Calculations on Ta substituting for Cd in Cd<sub>2</sub>GeAs<sub>4</sub> (space group Pnma, orthorhombic) (1 in 8) with r2SCAN+SOC (remark: doubtful: it includes the strain energy of another functional's geometry) yield an energy of substitution of 1.70 eV. With DFT (PBEsol), we obtain for the (110) surface of RbSiH3 (space group P21/m) (14.0 Å film) an ionization potential (IP) of 4.05 eV. Calculations on the Ba<sub>3</sub>Sr<sub>2</sub>Ca(100) surface (space group Cmmm, orthorhombic) (13.3 Å film) with HSE06 hybrid DFT yield a work function Φ of 2.39 eV. With r2SCAN meta-GGA, we obtain for a neutral vacant As site (site 3 of 3) in InGa<sub>6</sub>P<sub>4</sub>As<sub>3</sub> (space group Cm, monoclinic) (42-atom cell) a mean radial shift ⟨Δr⟩ of the defect's first neighbours (negative if inward) of -0.234 Å and a displacement d<sub>max</sub> of the most displaced host atom of 0.308 Å.